When the gas-phase conversion of IrCl(CO)3 to Ir(SiH3)(CO)3 via silylation by SiH4 with release of HCl is calculated with ωB97X-D3(BJ), the entropy of the singlet transition state for step 2 of 2 relative to the separated reactants at 298 K and 1 bar is -136.9 J/(mol K) and the zero-point part of the activation enthalpy with respect to the separated reactants in step 2 of the 2-step singlet mechanism is -2.6 kJ mol⁻¹.
When gaseous WHF (name: fluorohydridotungsten) is calculated with ωB97M-V//ωB97X-D3(BJ), the W 5d contribution to the hole orbital after ionisation without geometry relaxation is 85 %, the F 2p contribution to the hole orbital after ionisation without geometry relaxation is 10 %, the fraction of the vertically ionized orbital outside the occupied free-atom shells is 5 % and the rms radius of the orbital vacated by ionization without geometry relaxation is 1.3 angstrom.
We ran HSE06 on r²SCAN+rVV10 geometries on wurtzite ZnO doped with 25% Cd on the cation sites (stress-free, one quasi-random Zn36Cd12O48 cell) (remark: this method missed its lab check) and found that its calculated band gap (counting any defect levels) is 2.0 eV.
We ran ωB97M(2)//PBE0-D3(BJ) on the gas-phase reaction GeH4 + H2S → GeH3(SH) + H2 (remark: not checked against measurements) and found that its enthalpy of reaction at 298 K is -22.7 kJ mol⁻¹.
We ran hybrid DFT (HSE06) on gallium-doped HfO2 in the polar Pca2_1 phase, Ga on 18.8% of cation sites with compensating V_O on 4.69% of O sites (stress-free, one quasi-random Hf26Ga6O61 cell, single domain, axis 1 the long one and 3 along the polarization as counted from fluorite) (remark: not checked against measurements) and found that its C11 is 258 GPa, its C22 is 348 GPa, its C33 is 326 GPa, its C23 is 109 GPa, its C13 is 64 GPa and its C12 is 109 GPa.
We ran HSE06-D3//r²SCAN+rVV10 on CF4 adsorbed on α-cristobalite SiO2(101) with 2.4 OSiMe3 and 2.4 OH per nm² (coverage 0.61 per nm², intact) (remark: not checked against measurements; one of several forms of this termination) and found that its adsorption energy, negative when adsorption is favourable is -0.17 eV.
We ran ωB97X-D3(BJ) on an intermediate minimum on the potential energy surface for the gas-phase ligand exchange GaF3 + AlH3 → GaHF2 + AlH2F (singlet, with both the old and the new bonds) and found that its Al-F bond distance (bond that forms during the reaction) is 1.78 angstrom and its MBO of the Al–F bond that forms in the reaction is 0.68.
When a C vacancy next to a Ti atom occupying a Si lattice site (V_C–Ti_Si) in 4H-SiC (P6_3mc, no. 186) (on the hexagonal site of C and the quasi-cubic site of Si, net spin 0 μB at charge +2 and 1 μB at charge +1) is calculated with HISS, the ΔQ (+2/+1) is 1.34 amu^½ Å and the largest atomic displacement between the +2 and +1 charge states is 0.15 angstrom.
We ran rev-vdW-DF2//r²SCAN+rVV10 on RuO4 adsorbed on bare Si(100), with buckled dimers (p(2×2)) (coverage 0.85 per nm², reacted: 4 of its O on 1 Si, inserted into a surface bond, and in the surface 1 Si-Si bond opened) (remark: the same calculation in r2SCAN+rVV10 missed its lab check) and found that its reactive adsorption energy from the gas (negative if exothermic) is -7.10 eV.
When a pair of neutral Mn and Bi atoms in vacuum (lowest electronic state found, relative to the separate atoms) is calculated with scalar-relativistic MP2 (remark: not checked against measurements; lacks spin-orbit coupling, which matters here), the potential energy of interaction with the atoms 1.8 Å apart is 7.130 eV, the potential energy of interaction with the atoms 2 Å apart is 2.952 eV, the potential energy of interaction with the atoms 2.2 Å apart is 0.877 eV and the potential energy of interaction with the atoms 2.4 Å apart is 0.090 eV.
When Ti at the Σ19 (116)[1-10] symmetric tilt grain boundary in bcc Mo (1.63 solute atoms per nm²) is calculated with DFT-PBEsol (remark: the same calculation in r2SCAN missed its lab check), the segregation energy at the most favorable segregation site, referenced to the lowest-energy bulk Mo site (negative means segregation is favorable) is -0.09 eV.
When Bi on Al's site in α-Al2O3 (R-3c) is calculated with DD-RSH-CAM, the r_min(Bi–O), charge state q = +2 is 1.98 angstrom, the displacement of Bi from the lattice site in charge state +2 is 0.06 angstrom, the r_min(Bi–O), charge state q = +1 is 2.06 angstrom, the displacement of Bi from the lattice site in charge state +1 is 0.22 angstrom, the r_min(Bi–O), charge state q = 0 is 2.13 angstrom and the displacement of Bi from the lattice site in charge state 0 is 0.34 angstrom.